Computed values

At the LDA level, the (100) surface of CaPd2Si2 [I4/mmm] (4.2 Å film) (remark: doubtful: it includes the strain energy of another functional's geometry) shows a surface energy γ of 1.52 J m-2.
According to PBE, HfTaN$_2$ (11$\bar{2}$0) [P$\bar{6}$m2] (9.0 Å thick film) (remark: doubtful: it includes the strain energy of another functional's geometry) has a surface energy γ of 2.40 J m-2.
At the PBE level, the (0001) surface of corundum-type In2O3 [R-3c] (12.1 Å film) shows a surface energy γ of 1.06 J m-2.
At the r2SCAN level, ε-CoSi (001) (11.1 Å thick film) (remark: doubtful: it includes the strain energy of another functional's geometry) shows a surface energy γ of 2.13 J m-2.
At the RPBE level, TiRhCoAl (110) [P4mm] (6.4 Å thick film) (remark: doubtful: it includes the strain energy of another functional's geometry) shows a surface energy γ of 1.49 J m-2.
According to PW91, InAlN$_2$ (110) [I$\bar{4}$2d] (5.0 Å thick film) (remark: doubtful: it includes the strain energy of another functional's geometry) has a surface energy γ of 1.80 J m-2.
At the SevenNet-l3i5 (machine-learned potential) level, PdNiGe (001) [P4/nmm] (12.4 Å thick film) shows a surface energy γ of 1.17 J m-2.
At the PBE level, L12 AuAg$_3$ (111) [Pm$\bar{3}$m] (9.6 Å thick film) shows a surface energy γ of 0.76 J m-2.